1. (101)-oriented alpha-cristobalite SiO2 with 4.9 Q3 Si-OH surface sites per nm², band of the bend of OH bonded to Si and Sn (one mode per cell) at the reacting site before the step Sn-O-H* + HfCl4 → Sn-O-HfCl3* + HCl (earlier: SnCl4 binds at O-H and loses Cl as HCl, then H2O replaces the grafted group's Cl with OH, releasing HCl (three times)), 1.6 nm² per periodic cell: r2SCAN+rVV10 contribution of the assigned motion to the band 54 %